First-principles data

bismuth oxyselenide [I4/mmm]
functional: DFT-r2SCAN
magnetic moment: 0.0 μB per atom

VTe2 [P-3m1]
functional: r2SCAN+rVV10
magnetic moment: 0.0 μB per atom

Ni2CoMoO6 [Pc]
functional: r2SCAN+U
magnetic moment: 0.0 μB per atom

CrIrSi2 [P21]
functional: DFT-r2SCAN
magnetic moment: 0.3 μB per atom